DFT results

When the (100) face of tetragonal In2AgNaTe4 (I-42m) (6.4-Å-thick slab) is calculated with HSE06, the mean distance to the nearest neighbour is 2.731 Å, the distance between the film's outermost nuclei is 7.069 Å and the shortest distance between two atoms is 2.612 Å.

We ran r²SCAN on the (101) face of tetragonal Sc2Sb (P4/nmm) (14.7-Å-thick slab) and found that its mean distance to the nearest neighbour is 2.911 Å, its distance between the film's outermost nuclei is 13.11 Å and its shortest distance between two atoms is 2.774 Å.

When the (010) face of orthorhombic Co3Mo2Si4 (Imm2) (11.6-Å-thick slab) is calculated with r²SCAN, the mean distance to the nearest neighbour is 2.292 Å, the distance between the film's outermost nuclei is 9.691 Å and the shortest distance between two atoms is 2.198 Å.

When the (11-20) face of trigonal Sn2CaTe3 (P-3m1) (8.9-Å-thick slab) is calculated with HSE06, the mean distance to the nearest neighbour is 2.977 Å, the distance between the film's outermost nuclei is 7.104 Å and the shortest distance between two atoms is 2.933 Å.